Relaxed structures from a DFT study of Pt(CH3)3Cp adsorbed on Si-terminated PtSi(011) (axes b < a < c) precovered with 3.8 CH3 per nm²

They can include metastable forms and reference structures, such as a clean host or a free molecule. Learned potentials proposed many of the starting structures, and made any amorphous part.

A slab (C14H32Pt49Si48), relaxed in rev-vdW-DF2 with the first 48 atoms held:
143
Lattice="13.2958 0 0 -5.9615 11.8844 0 0 0 27.5" pbc="T T F"
Si 6.135 1.099 6
Si 12.101 1.52 6
Si 1.321 4.07 6
Si 7.286 4.491 6
Si -3.494 7.041 6
Si 2.472 7.462 6
Si 4.988 10.012 6
Si -2.342 10.433 6
Pt 3.877 0.831 6.859
Pt 8.06 2.352 6.859
Pt -0.938 3.802 6.859
Pt 3.245 5.323 6.859
Pt 7.544 6.773 6.859
Pt -1.569 8.294 6.859
Pt 2.729 9.744 6.859
Pt 6.912 11.265 6.859
Pt 10.164 0.376 7.21
Pt 1.167 1.826 7.21
Pt 5.35 3.347 7.21
Pt 9.648 4.797 7.21
Pt 0.535 6.318 7.21
Pt 4.834 7.768 7.21
Pt -4.279 9.289 7.21
Pt 0.019 10.739 7.21
Si 7.906 0.108 8.069
Si 10.422 2.658 8.069
Si 3.091 3.079 8.069
Si 5.607 5.629 8.069
Si -1.723 6.051 8.069
Si 0.793 8.601 8.069
Si 6.758 9.022 8.069
Si -4.021 11.572 8.069
Si 4.608 0.151 9.099
Si 7.124 2.701 9.099
Si -0.206 3.122 9.099
Si 2.31 5.672 9.099
Si 8.275 6.093 9.099
Si -2.505 8.643 9.099
Si 3.461 9.065 9.099
Si 5.977 11.615 9.099
Pt 0.567 0.984 9.958
Pt 4.866 2.433 9.958
Pt 9.049 3.955 9.958
Pt 0.051 5.405 9.958
Pt 4.234 6.926 9.958
Pt 8.533 8.376 9.958
Pt -0.58 9.897 9.958
Pt 3.719 11.347 9.958
Pt 11.174 1.947 10.245
Pt 6.942 0.479 10.271
Pt 2.127 3.442 10.262
Pt 6.373 4.925 10.258
Pt -2.696 6.422 10.311
Pt 1.545 7.899 10.272
Pt 5.791 9.385 10.261
Pt -3.258 10.867 10.262
Si 2.857 1.294 11.074
Si 8.939 1.649 11.111
Si -1.993 4.271 11.055
Si 4.131 4.612 11.069
Si 6.518 7.237 11.067
Si -0.692 7.585 11.103
Si 1.703 10.213 11.079
Si 7.796 10.551 11.073
Si -0.425 1.166 12.284
Si 5.529 1.617 12.298
Si 8.087 4.161 12.328
Si 0.696 4.582 12.262
Si 3.214 7.125 12.289
Si 9.195 7.554 12.31
Si -1.579 10.096 12.301
Si 4.351 10.523 12.29
Pt 10.511 0.94 13.042
Pt 1.55 2.38 13.044
Pt 5.699 3.925 13.035
Pt 5.199 8.326 13.043
Pt -3.931 9.872 13.047
Pt -1.271 3.325 13.06
Pt 3.004 4.828 13.145
Pt 7.228 6.347 13.142
Pt 0.875 6.889 13.075
Pt 6.669 10.776 13.148
Pt 0.406 11.308 13.057
Pt 3.574 0.39 13.151
Pt 7.836 1.885 13.211
Pt 10.017 5.381 13.217
Pt -1.794 7.82 13.204
Pt 2.403 9.298 13.158
Si 1.297 0.144 14.119
Si 3.808 2.691 14.117
Si -0.992 5.603 14.091
Si 4.937 6.089 14.104
Si 7.462 8.646 14.109
Si 0.143 9.072 14.144
Si 2.661 11.607 14.125
Si 9.814 3.081 14.264
H 0.66 4.489 15.398
H 7.22 3.647 15.607
H 7.446 5.417 15.742
C -0.289 4.921 15.776
C 4.528 6.315 15.939
C 7.833 8.45 15.945
C 3.064 11.33 15.949
C 0.931 0.346 15.97
C 4.176 2.417 15.95
C -0.284 9.375 15.966
H 5.172 1.96 16.056
H -1.175 2.851 16.088
H 3.439 6.422 16.058
H 8.83 8.003 16.07
H -0.761 10.363 16.052
H 3.714 10.449 16.057
H 13.175 0.101 16.184
C 7.653 4.448 16.22
H 9.551 0.325 16.347
H 1.116 1.385 16.282
H 5.01 7.222 16.331
H -0.984 8.616 16.344
H 3.431 1.744 16.399
C -1.139 3.88 16.441
Pt 9.706 4.276 16.366
H 7.097 7.802 16.442
H 7.822 9.435 16.433
H 4.165 3.373 16.494
H 4.87 5.449 16.525
H 2.143 11.17 16.529
H 0.627 9.366 16.585
H -4.383 11.561 16.557
H 0.506 6.851 16.662
C -0.081 5.948 16.82
H 7.219 4.431 17.231
H 8.406 2.191 17.324
H -3.136 6.649 17.582
H 10.159 2.069 17.704
C 9.288 2.738 17.674
C -1.389 4.314 17.738
C 9.466 5.832 17.828
H 8.435 6.203 17.807
C -0.749 5.598 17.95
H -1.821 3.718 18.538
H 9.097 3.172 18.665
H 9.693 5.466 18.842
H -0.807 6.171 18.873

A slab (C14H32Pt49Si48), relaxed in rev-vdW-DF2 with the first 48 atoms held:
143
Lattice="13.2958 0 0 -5.9615 11.8844 0 0 0 27.5" pbc="T T F"
Si 6.135 1.099 6
Si 12.101 1.52 6
Si 1.321 4.07 6
Si 7.286 4.491 6
Si -3.494 7.041 6
Si 2.472 7.462 6
Si 4.988 10.012 6
Si -2.342 10.433 6
Pt 3.877 0.831 6.859
Pt 8.06 2.352 6.859
Pt -0.938 3.802 6.859
Pt 3.245 5.323 6.859
Pt 7.544 6.773 6.859
Pt -1.569 8.294 6.859
Pt 2.729 9.744 6.859
Pt 6.912 11.265 6.859
Pt 10.164 0.376 7.21
Pt 1.167 1.826 7.21
Pt 5.35 3.347 7.21
Pt 9.648 4.797 7.21
Pt 0.535 6.318 7.21
Pt 4.834 7.768 7.21
Pt -4.279 9.289 7.21
Pt 0.019 10.739 7.21
Si 7.906 0.108 8.069
Si 10.422 2.658 8.069
Si 3.091 3.079 8.069
Si 5.607 5.629 8.069
Si -1.723 6.051 8.069
Si 0.793 8.601 8.069
Si 6.758 9.022 8.069
Si -4.021 11.572 8.069
Si 4.608 0.151 9.099
Si 7.124 2.701 9.099
Si -0.206 3.122 9.099
Si 2.31 5.672 9.099
Si 8.275 6.093 9.099
Si -2.505 8.643 9.099
Si 3.461 9.065 9.099
Si 5.977 11.615 9.099
Pt 0.567 0.984 9.958
Pt 4.866 2.433 9.958
Pt 9.049 3.955 9.958
Pt 0.051 5.405 9.958
Pt 4.234 6.926 9.958
Pt 8.533 8.376 9.958
Pt -0.58 9.897 9.958
Pt 3.719 11.347 9.958
Pt -2.683 6.398 10.238
Pt 1.546 7.905 10.239
Pt 6.931 0.471 10.29
Pt 11.182 1.961 10.27
Pt 2.127 3.445 10.275
Pt 6.366 4.928 10.263
Pt 5.79 9.386 10.255
Pt -3.258 10.876 10.28
Si 2.848 1.303 11.09
Si 8.938 1.645 11.083
Si -1.945 4.258 11.118
Si 4.126 4.612 11.086
Si 6.522 7.239 11.079
Si -0.697 7.583 11.075
Si 1.685 10.215 11.081
Si 7.795 10.555 11.073
Si -0.445 1.234 12.302
Si 5.507 1.596 12.306
Si 8.026 4.144 12.29
Si 0.701 4.586 12.303
Si 3.251 7.109 12.304
Si 9.153 7.591 12.312
Si -1.606 10.111 12.299
Si 4.351 10.555 12.286
Pt 0.911 6.903 12.941
Pt 5.7 3.916 13.046
Pt 10.006 5.355 13.001
Pt 5.202 8.335 13.03
Pt 10.516 0.986 13.06
Pt 1.542 2.395 13.075
Pt -1.84 7.817 13.122
Pt 2.416 9.315 13.133
Pt -3.976 9.887 13.087
Pt 6.649 10.815 13.123
Pt 3.55 0.401 13.171
Pt 7.811 1.847 13.164
Pt 3.028 4.828 13.181
Pt 7.234 6.349 13.165
Pt 0.358 11.278 13.165
Pt -1.235 3.411 13.255
Si 1.27 0.161 14.143
Si 9.762 3.11 14.129
Si 4.992 6.069 14.15
Si 0.138 8.992 14.124
Si 2.666 11.614 14.132
Si 3.817 2.69 14.151
Si -1.045 5.718 14.185
Si 7.403 8.679 14.161
H 9.604 6.208 15.485
H 2.277 7.535 15.623
H 1.786 5.816 15.72
H -2.736 8.725 15.677
C 9.324 3.347 15.944
Pt -0.438 7.356 15.91
C 3.091 11.315 15.949
C 0.843 0.376 15.972
H 5.208 1.883 16.029
C 4.238 2.399 15.968
H 8.403 3.943 16.03
C 4.856 6.192 16.032
C 7.355 8.734 16.043
H 13.047 0.39 16.107
C 1.617 6.821 16.133
H 3.609 10.351 16.062
H 9.714 0.225 16.322
H 1.246 1.329 16.342
H 4.679 7.229 16.346
H 6.534 9.417 16.317
H 9.155 2.373 16.425
H 4.036 5.572 16.415
C 9.824 6.759 16.398
H 3.477 1.77 16.452
H 4.311 3.354 16.508
H 10.136 3.876 16.466
H 5.807 5.845 16.467
H 7.167 7.746 16.477
C -2.634 7.961 16.459
H 8.296 9.108 16.469
H 2.17 11.294 16.551
H -4.697 11.433 16.561
H 1.245 9.241 16.966
H -0.432 9.89 17.011
H 0.002 5.026 17.245
H 1.833 6.824 17.21
C 0.193 9.002 17.16
C -0.555 5.935 17.503
H -1.612 5.716 17.69
C 9.384 6.454 17.663
H 8.786 5.589 17.949
C -2.709 8.393 17.855
H 0.075 8.617 18.18
H -2.249 9.291 18.26
H -0.098 6.425 18.372
C -3.446 7.479 18.567
H -3.651 7.515 19.637

A slab (C14H32Pt49Si48), relaxed in rev-vdW-DF2 with the first 48 atoms held:
143
Lattice="13.2958 0 0 -5.9615 11.8844 0 0 0 27.5" pbc="T T F"
Si 6.135 1.099 6
Si 12.101 1.52 6
Si 1.321 4.07 6
Si 7.286 4.491 6
Si -3.494 7.041 6
Si 2.472 7.462 6
Si 4.988 10.012 6
Si -2.342 10.433 6
Pt 3.877 0.831 6.859
Pt 8.06 2.352 6.859
Pt -0.938 3.802 6.859
Pt 3.245 5.323 6.859
Pt 7.544 6.773 6.859
Pt -1.569 8.294 6.859
Pt 2.729 9.744 6.859
Pt 6.912 11.265 6.859
Pt 10.164 0.376 7.21
Pt 1.167 1.826 7.21
Pt 5.35 3.347 7.21
Pt 9.648 4.797 7.21
Pt 0.535 6.318 7.21
Pt 4.834 7.768 7.21
Pt -4.279 9.289 7.21
Pt 0.019 10.739 7.21
Si 7.906 0.108 8.069
Si 10.422 2.658 8.069
Si 3.091 3.079 8.069
Si 5.607 5.629 8.069
Si -1.723 6.051 8.069
Si 0.793 8.601 8.069
Si 6.758 9.022 8.069
Si -4.021 11.572 8.069
Si 4.608 0.151 9.099
Si 7.124 2.701 9.099
Si -0.206 3.122 9.099
Si 2.31 5.672 9.099
Si 8.275 6.093 9.099
Si -2.505 8.643 9.099
Si 3.461 9.065 9.099
Si 5.977 11.615 9.099
Pt 0.567 0.984 9.958
Pt 4.866 2.433 9.958
Pt 9.049 3.955 9.958
Pt 0.051 5.405 9.958
Pt 4.234 6.926 9.958
Pt 8.533 8.376 9.958
Pt -0.58 9.897 9.958
Pt 3.719 11.347 9.958
Pt -2.682 6.397 10.238
Pt 1.546 7.905 10.239
Pt 6.931 0.471 10.29
Pt 11.182 1.961 10.27
Pt 2.126 3.445 10.275
Pt 6.366 4.928 10.264
Pt 5.79 9.386 10.255
Pt -3.258 10.876 10.28
Si 2.847 1.303 11.09
Si 8.938 1.645 11.082
Si -1.945 4.258 11.119
Si 4.126 4.613 11.086
Si 6.522 7.239 11.079
Si -0.697 7.583 11.074
Si 1.685 10.215 11.08
Si 7.795 10.555 11.073
Si -0.445 1.234 12.302
Si 5.506 1.596 12.306
Si 8.026 4.144 12.29
Si 0.701 4.586 12.303
Si 3.25 7.109 12.304
Si 9.152 7.591 12.313
Si -1.608 10.112 12.298
Si 4.35 10.554 12.286
Pt 0.911 6.903 12.94
Pt 5.7 3.916 13.046
Pt 10.006 5.355 13.002
Pt 5.201 8.335 13.029
Pt 10.516 0.985 13.059
Pt 1.541 2.395 13.075
Pt -1.841 7.817 13.121
Pt 2.414 9.316 13.133
Pt -3.978 9.887 13.087
Pt 6.648 10.815 13.123
Pt 3.549 0.401 13.171
Pt 7.811 1.847 13.163
Pt 3.028 4.828 13.181
Pt 7.233 6.349 13.166
Pt 0.357 11.279 13.164
Pt -1.235 3.411 13.256
Si 1.269 0.161 14.143
Si 9.762 3.109 14.129
Si 4.991 6.069 14.15
Si 0.135 8.992 14.122
Si 2.664 11.613 14.131
Si 3.817 2.691 14.151
Si -1.044 5.72 14.186
Si 7.402 8.679 14.162
H 9.6 6.198 15.48
H 2.27 7.564 15.63
H 1.791 5.842 15.73
H -2.75 8.718 15.677
C 9.325 3.338 15.945
Pt -0.446 7.364 15.912
C 3.088 11.316 15.949
C 0.841 0.377 15.971
H 5.183 1.834 16.026
C 4.24 2.398 15.967
H 8.401 3.929 16.034
C 4.852 6.193 16.031
C 7.351 8.734 16.043
H 13.046 0.379 16.109
C 1.613 6.847 16.141
H 3.569 10.333 16.071
H 9.745 0.203 16.311
H 1.235 1.336 16.338
H 4.67 7.231 16.343
H 6.528 9.415 16.317
H 9.161 2.361 16.422
H 4.033 5.571 16.414
C 9.816 6.749 16.395
H 3.452 1.815 16.465
H 4.367 3.354 16.495
H 10.135 3.869 16.468
H 5.803 5.851 16.468
H 7.165 7.745 16.477
C -2.646 7.954 16.459
H 8.29 9.11 16.471
H 2.171 11.338 16.556
H -4.688 11.44 16.563
H 1.215 9.276 16.959
H -0.471 9.902 17
H 1.826 6.855 17.218
C 0.167 9.023 17.153
H 0.011 5.043 17.256
C -0.556 5.947 17.509
H -1.61 5.718 17.692
C 9.375 6.441 17.658
H 8.779 5.574 17.943
C -2.727 8.384 17.856
H 0.053 8.641 18.175
H -2.271 9.283 18.263
H -0.107 6.444 18.378
C -3.462 7.467 18.565
H -3.669 7.501 19.634

A slab (C14H32Pt49Si48), relaxed in rev-vdW-DF2 with the first 48 atoms held:
143
Lattice="13.2958 0 0 -5.9615 11.8844 0 0 0 27.5" pbc="T T F"
Si 6.135 1.099 6
Si 12.101 1.52 6
Si 1.321 4.07 6
Si 7.286 4.491 6
Si -3.494 7.041 6
Si 2.472 7.462 6
Si 4.988 10.012 6
Si -2.342 10.433 6
Pt 3.877 0.831 6.859
Pt 8.06 2.352 6.859
Pt -0.938 3.802 6.859
Pt 3.245 5.323 6.859
Pt 7.544 6.773 6.859
Pt -1.569 8.294 6.859
Pt 2.729 9.744 6.859
Pt 6.912 11.265 6.859
Pt 10.164 0.376 7.21
Pt 1.167 1.826 7.21
Pt 5.35 3.347 7.21
Pt 9.648 4.797 7.21
Pt 0.535 6.318 7.21
Pt 4.834 7.768 7.21
Pt -4.279 9.289 7.21
Pt 0.019 10.739 7.21
Si 7.906 0.108 8.069
Si 10.422 2.658 8.069
Si 3.091 3.079 8.069
Si 5.607 5.629 8.069
Si -1.723 6.051 8.069
Si 0.793 8.601 8.069
Si 6.758 9.022 8.069
Si -4.021 11.572 8.069
Si 4.608 0.151 9.099
Si 7.124 2.701 9.099
Si -0.206 3.122 9.099
Si 2.31 5.672 9.099
Si 8.275 6.093 9.099
Si -2.505 8.643 9.099
Si 3.461 9.065 9.099
Si 5.977 11.615 9.099
Pt 0.567 0.984 9.958
Pt 4.866 2.433 9.958
Pt 9.049 3.955 9.958
Pt 0.051 5.405 9.958
Pt 4.234 6.926 9.958
Pt 8.533 8.376 9.958
Pt -0.58 9.897 9.958
Pt 3.719 11.347 9.958
Pt 6.934 0.483 10.242
Pt 1.542 7.891 10.248
Pt 11.181 1.952 10.289
Pt 2.123 3.442 10.266
Pt 6.368 4.927 10.265
Pt -2.689 6.414 10.276
Pt 5.793 9.383 10.269
Pt -3.266 10.866 10.266
Si 1.704 10.211 11.035
Si 2.843 1.296 11.079
Si 8.942 1.639 11.079
Si -1.968 4.268 11.096
Si 4.124 4.611 11.077
Si 6.521 7.237 11.079
Si -0.702 7.589 11.108
Si 7.789 10.555 11.084
Si -0.465 1.186 12.31
Si 5.485 1.634 12.289
Si 8.048 4.158 12.296
Si 0.678 4.578 12.296
Si 3.241 7.102 12.29
Si 9.188 7.557 12.305
Si -1.615 10.09 12.291
Si 4.377 10.532 12.287
Pt 0.37 11.303 12.949
Pt 0.883 6.886 13.023
Pt 10.494 0.926 13.143
Pt 7.809 1.866 13.142
Pt 1.523 2.384 13.06
Pt 5.691 3.93 13.057
Pt 10.025 5.365 13.086
Pt 5.206 8.32 13.066
Pt 2.424 9.289 13.089
Pt -3.947 9.864 13.066
Pt 3.544 0.392 13.158
Pt -1.27 3.361 13.184
Pt 2.999 4.826 13.159
Pt 7.23 6.331 13.156
Pt -1.797 7.835 13.229
Pt 6.671 10.776 13.17
Si 1.279 0.15 14.133
Si 3.793 2.69 14.127
Si 9.752 3.112 14.142
Si -1.006 5.677 14.14
Si 4.957 6.074 14.128
Si 7.463 8.624 14.132
Si 0.187 9.084 14.111
Si 2.575 11.568 14.079
C 0.908 0.364 15.977
C 4.168 2.445 15.969
C 9.283 3.321 15.963
H 8.254 3.701 16.038
H 0.391 4.914 16.048
C -0.563 5.455 15.965
C 4.603 6.239 15.983
C 7.843 8.359 15.966
C 0.426 9.523 16.031
C 2.264 11.154 15.998
H 0.069 11.774 16.02
H -0.177 0.454 16.132
H 5.253 2.329 16.109
H 8.896 8.061 16.075
H 3.52 6.175 16.168
C 0.771 10.982 16.292
H 1.389 1.277 16.357
H 3.667 1.549 16.363
H -0.46 6.442 16.444
H 4.968 7.205 16.363
H 7.211 7.566 16.391
H 8.706 0.128 16.524
H 9.345 2.353 16.486
H 3.83 3.323 16.542
H 9.956 4.034 16.461
H -1.336 4.883 16.499
H 5.104 5.427 16.531
C 1.715 8.907 16.524
H 7.675 9.29 16.528
C 2.762 9.803 16.451
H -4.678 11.383 16.544
H -0.472 9.185 16.571
H 3.815 9.55 16.578
H 1.842 7.847 16.748
Pt 1.638 10.65 18.294
H 7.509 1.271 18.891
H -0.655 9.604 18.91
H 5.873 0.572 19.124
C 6.946 0.419 19.307
C 0.306 9.598 19.444
H 0.696 8.578 19.544
H 3.902 10.918 19.685
H 3.359 9.213 19.784
C 3.028 10.262 19.835
H 7.138 0.35 20.386
H 0.193 10.056 20.433
H 2.612 10.456 20.834

A slab (C14H32Pt49Si48), relaxed in rev-vdW-DF2 with the first 48 atoms held:
143
Lattice="13.2958 0 0 -5.9615 11.8844 0 0 0 27.5" pbc="T T F"
Si 6.135 1.099 6
Si 12.101 1.52 6
Si 1.321 4.07 6
Si 7.286 4.491 6
Si -3.494 7.041 6
Si 2.472 7.462 6
Si 4.988 10.012 6
Si -2.342 10.433 6
Pt 3.877 0.831 6.859
Pt 8.06 2.352 6.859
Pt -0.938 3.802 6.859
Pt 3.245 5.323 6.859
Pt 7.544 6.773 6.859
Pt -1.569 8.294 6.859
Pt 2.729 9.744 6.859
Pt 6.912 11.265 6.859
Pt 10.164 0.376 7.21
Pt 1.167 1.826 7.21
Pt 5.35 3.347 7.21
Pt 9.648 4.797 7.21
Pt 0.535 6.318 7.21
Pt 4.834 7.768 7.21
Pt -4.279 9.289 7.21
Pt 0.019 10.739 7.21
Si 7.906 0.108 8.069
Si 10.422 2.658 8.069
Si 3.091 3.079 8.069
Si 5.607 5.629 8.069
Si -1.723 6.051 8.069
Si 0.793 8.601 8.069
Si 6.758 9.022 8.069
Si -4.021 11.572 8.069
Si 4.608 0.151 9.099
Si 7.124 2.701 9.099
Si -0.206 3.122 9.099
Si 2.31 5.672 9.099
Si 8.275 6.093 9.099
Si -2.505 8.643 9.099
Si 3.461 9.065 9.099
Si 5.977 11.615 9.099
Pt 0.567 0.984 9.958
Pt 4.866 2.433 9.958
Pt 9.049 3.955 9.958
Pt 0.051 5.405 9.958
Pt 4.234 6.926 9.958
Pt 8.533 8.376 9.958
Pt -0.58 9.897 9.958
Pt 3.719 11.347 9.958
Pt 6.935 0.472 10.267
Pt 11.175 1.959 10.253
Pt 2.128 3.442 10.273
Pt 6.368 4.929 10.27
Pt -2.689 6.413 10.269
Pt 1.553 7.9 10.273
Pt 5.794 9.383 10.268
Pt -3.26 10.871 10.264
Si 2.856 1.295 11.08
Si 8.932 1.646 11.113
Si -1.985 4.265 11.098
Si 4.129 4.613 11.082
Si 6.517 7.239 11.079
Si -0.691 7.585 11.075
Si 1.703 10.213 11.083
Si 7.793 10.556 11.077
Si -0.424 1.187 12.297
Si 5.525 1.622 12.307
Si 8.044 4.167 12.286
Si 0.713 4.583 12.278
Si 3.229 7.13 12.299
Si 9.165 7.566 12.3
Si -1.586 10.107 12.291
Si 4.365 10.525 12.283
Pt 10.531 0.947 13.015
Pt 1.544 2.385 13.073
Pt 5.693 3.928 13.06
Pt 10.006 5.378 13.094
Pt 0.894 6.9 13.069
Pt 5.2 8.331 13.067
Pt -3.935 9.877 13.055
Pt 0.399 11.304 13.068
Pt 3.57 0.397 13.161
Pt 7.825 1.888 13.216
Pt -1.258 3.365 13.172
Pt 3.011 4.836 13.166
Pt 7.218 6.339 13.158
Pt -1.813 7.823 13.154
Pt 2.417 9.317 13.169
Pt 6.677 10.778 13.16
Si 1.299 0.137 14.129
Si 3.811 2.692 14.135
Si -1.009 5.674 14.059
Si 4.953 6.092 14.137
Si 7.467 8.635 14.127
Si 0.142 9.057 14.125
Si 2.666 11.624 14.119
Si 9.755 3.106 14.154
H 0.956 3.794 15.935
C 0.967 0.275 15.993
C 4.165 2.438 15.978
C 4.554 6.315 15.976
C 7.855 8.387 15.965
C -0.259 9.269 15.967
C 3.056 11.446 15.96
H 5.228 2.188 16.111
C -0.546 5.491 16.109
H 3.47 6.455 16.106
H 8.937 8.218 16.08
H -0.907 10.15 16.093
H 3.838 10.686 16.108
H 13.188 0.154 16.197
H 0.127 6.352 16.188
H 9.373 0.528 16.348
C 0.001 4.14 16.328
H 1.299 1.249 16.38
H 3.559 1.617 16.386
H 5.067 7.204 16.372
H 7.32 7.516 16.368
H -0.79 8.393 16.369
H 3.944 3.359 16.539
H 4.875 5.431 16.547
H 7.572 9.282 16.539
H 0.666 9.421 16.544
H 2.156 11.149 16.519
H -4.446 11.363 16.52
C -1.041 3.312 16.816
C -1.824 5.485 16.833
H -1.011 2.228 16.899
H -2.487 6.343 16.933
C 11.122 4.147 17.129
H 10.162 3.803 17.506
Pt -0.402 4.563 18.61
H 2.049 5.512 18.579
H 0.868 6.827 18.947
H 1.595 2.891 19.034
C 1.173 5.796 19.178
H 0.041 2.22 19.649
C 0.68 3.113 19.601
H 1.409 5.712 20.246
H -1.428 6.322 20.31
C -1.253 5.238 20.37
H -2.215 4.717 20.486
H 0.944 3.438 20.615
H -0.613 5.023 21.236

A slab (C14H32Pt49Si48), relaxed in rev-vdW-DF2 with the first 48 atoms held:
143
Lattice="13.2958 0 0 -5.9615 11.8844 0 0 0 27.5" pbc="T T F"
Si 6.135 1.099 6
Si 12.101 1.52 6
Si 1.321 4.07 6
Si 7.286 4.491 6
Si -3.494 7.041 6
Si 2.472 7.462 6
Si 4.988 10.012 6
Si -2.342 10.433 6
Pt 3.877 0.831 6.859
Pt 8.06 2.352 6.859
Pt -0.938 3.802 6.859
Pt 3.245 5.323 6.859
Pt 7.544 6.773 6.859
Pt -1.569 8.294 6.859
Pt 2.729 9.744 6.859
Pt 6.912 11.265 6.859
Pt 10.164 0.376 7.21
Pt 1.167 1.826 7.21
Pt 5.35 3.347 7.21
Pt 9.648 4.797 7.21
Pt 0.535 6.318 7.21
Pt 4.834 7.768 7.21
Pt -4.279 9.289 7.21
Pt 0.019 10.739 7.21
Si 7.906 0.108 8.069
Si 10.422 2.658 8.069
Si 3.091 3.079 8.069
Si 5.607 5.629 8.069
Si -1.723 6.051 8.069
Si 0.793 8.601 8.069
Si 6.758 9.022 8.069
Si -4.021 11.572 8.069
Si 4.608 0.151 9.099
Si 7.124 2.701 9.099
Si -0.206 3.122 9.099
Si 2.31 5.672 9.099
Si 8.275 6.093 9.099
Si -2.505 8.643 9.099
Si 3.461 9.065 9.099
Si 5.977 11.615 9.099
Pt 0.567 0.984 9.958
Pt 4.866 2.433 9.958
Pt 9.049 3.955 9.958
Pt 0.051 5.405 9.958
Pt 4.234 6.926 9.958
Pt 8.533 8.376 9.958
Pt -0.58 9.897 9.958
Pt 3.719 11.347 9.958
Pt 6.939 0.477 10.268
Pt 11.18 1.96 10.271
Pt 2.128 3.443 10.268
Pt 6.371 4.927 10.265
Pt -2.691 6.418 10.268
Pt 1.542 7.905 10.254
Pt 5.8 9.382 10.257
Pt -3.26 10.872 10.275
Si 2.853 1.297 11.079
Si 8.935 1.647 11.085
Si -1.966 4.274 11.084
Si 4.131 4.613 11.079
Si 6.525 7.235 11.111
Si -0.697 7.589 11.113
Si 1.679 10.214 11.087
Si 7.801 10.54 11.092
Si -0.453 1.203 12.294
Si 5.51 1.625 12.3
Si 8.039 4.182 12.306
Si 0.698 4.58 12.288
Si 3.236 7.123 12.283
Si 9.196 7.577 12.295
Si -1.585 10.111 12.291
Si 4.35 10.554 12.291
Pt 0.9 6.884 13.01
Pt 5.191 8.348 13.024
Pt 10.498 0.97 13.07
Pt 1.541 2.389 13.054
Pt 5.699 3.934 13.069
Pt 10.025 5.373 13.064
Pt 2.403 9.305 13.146
Pt -3.923 9.879 13.104
Pt 0.388 11.317 13.098
Pt 3.565 0.404 13.16
Pt 7.818 1.887 13.168
Pt -1.261 3.38 13.168
Pt 3.018 4.835 13.163
Pt 7.243 6.359 13.213
Pt -1.801 7.834 13.218
Pt 6.664 10.787 13.152
Si 1.281 0.163 14.121
Si 3.799 2.698 14.141
Si 9.763 3.128 14.14
Si -1.004 5.685 14.128
Si 4.967 6.094 14.131
Si 7.467 8.642 14.119
Si 0.14 9.055 14.131
Si 2.648 11.618 14.131
C 0.836 0.393 15.94
H -0.122 0.929 16.01
C 4.131 2.463 15.992
C 9.363 3.355 15.97
C -0.595 5.46 15.961
C 4.611 6.354 15.965
H 3.838 10.574 16.045
C 2.998 11.279 15.954
H 8.687 4.214 16.092
H -0.026 4.53 16.108
H 3.619 6.812 16.094
H -2.709 10.376 16.108
H 4.136 1.397 16.262
H 5.111 2.889 16.251
H 0.018 6.304 16.311
H 9.426 6.956 16.281
H 1.612 0.991 16.444
H 8.873 2.461 16.382
H 5.373 7.021 16.397
H 2.107 10.835 16.425
H -5.223 11.305 16.442
H 9.225 0.321 16.482
H 10.286 3.549 16.538
H 4.631 5.392 16.5
H 3.351 2.979 16.575
H -1.521 5.417 16.554
H -1.22 8.245 16.769
H 7.378 9.08 16.902
C -2.458 10.072 17.122
C 9.143 6.811 17.335
H 8.08 6.533 17.385
C -1.647 8.952 17.475
H 9.744 6.003 17.778
C 7.535 9.008 17.992
C -2.835 10.724 18.345
H 6.867 8.233 18.392
Pt -3.773 8.563 18.364
H -3.462 11.609 18.429
H 7.288 9.971 18.464
C -1.524 8.9 18.894
C -2.263 10.011 19.43
H -0.953 8.172 19.463
H 8.071 6.777 19.728
C 8.79 7.553 20.019
H 9.638 7.082 20.537
H -2.368 10.259 20.483
H 8.297 8.268 20.692
